[PBEsol] PtNi₆Au (P4/mmm), under biaxial strain of -1.5% in the (001) plane: unit-cell edge length a = 3.566 Å, lattice constant c = 7.364 Å, ρ_calc = 13.20 g/cm^3, average nearest-neighbour interatomic distance = 2.522 Å, shortest Ni nearest-neighbour distance = 2.522 Å, longest Ni–neighbour distance in the first coordination sphere = 2.591 Å
[HSE06] Pb₆S₂SeTe₃ (Pmmm): unit-cell edge length a = 4.451 Å, lattice parameter b = 6.324 Å, lattice constant c = 13.36 Å, ρ_calc = 7.811 g/cm^3, average nearest-neighbour interatomic distance = 3.133 Å, shortest Pb nearest-neighbour distance = 3.105 Å